Computed values

At the PBEsol+D3 level, the cesium gold cadmium selenide CsAuCdSe2 in Cmme, #67 (+1.5% biaxial strain parallel to (001)) shows a calculated band-gap energy of 1.6 eV.
At the r²SCAN level, Hg7Se6Te in R3m, #160 (under 2 GPa) shows a calculated band-gap energy of 0.0 eV.
At the HSE06 level, Cd2Hg3S3Se2 in Imm2, #44 (-2.4% biaxial strain parallel to (001)) shows a calculated band-gap energy of 0.7 eV.
At the HSE06 level, InAl2NP2 in Imm2, #44 (under 8 GPa) shows a calculated band-gap energy of 2.0 eV.
At the r2SCAN0 level, BaSr2CaSe2S2 in P2/m, #10 shows a calculated band-gap energy of 4.0 eV.
According to DD-RSH-CAM, the cadmium mercury zinc sulfide CdHgZn2S4 in P-42m, #111 has a calculated band-gap energy of 2.4 eV.
At the r2SCAN+rVV10 level, CdAl4Sb4S in R3m shows a calculated band-gap energy of 1.0 eV.
At the HSE06 level, MgCd2ZnS4 in P-42m shows a calculated band-gap energy of 2.9 eV.
At the PBEsol level, CaCo2SiSb in I4mm, #107 (+2.4% biaxial strain parallel to (001)) shows a calculated band-gap energy of 0.0 eV.
According to LDA, the magnesium scandium aluminum oxide MgScAlO4 in Imma, #74 has a calculated band-gap energy of 4.1 eV.
According to HSE06, SnGe3SeTe3 in Pm, #6 (-1.5% biaxial (001) strain at constant perpendicular cell length) has a calculated band-gap energy of 0.4 eV.
According to r2SCAN+rVV10, GeO (germanium monoxide) in I4/m, #87 has a calculated band-gap energy of 1.8 eV.
According to DD-r2SCANH, BeZn5S4Te2 in Cm has a calculated band-gap energy of 2.3 eV.
At the HSE06 level, AlIn2Se2P2 in C2/m, #12 shows a calculated band-gap energy of 0.0 eV.
At the r2SCAN+D3(BJ) level, MgNbVO2F8 in Cm (+3.6% uniaxial strain along [100]) shows a calculated band-gap energy of 3.2 eV.
At the HSE06 level, Al5N3O3 in Pmm2, #25 shows a calculated band-gap energy of 5.0 eV.